Calculated properties

[r2SCAN+rVV10] phosphosilicate glass with one P to eight Si (modelled as Si32P4O74), reaction P-O + H2O → P-OH + H-O of one molecule with one P-O bond, at one 1.54 Å bond picked as typical, with the attacked P bonded to 4 O, and the leaving O to 1 P and 1 Si at an angle of 157° to the bond, with the molecule beside it, before it reacts (remark: the glass is a bond-switching model; other bonds change too): distance from the attacked P to the leaving O = 1.53 Å, distance from the attacked P to the molecule's O = 2.90 Å, distance from the molecule's O to the transferred H = 1.03 Å, distance from the leaving O to the transferred H = 3.22 Å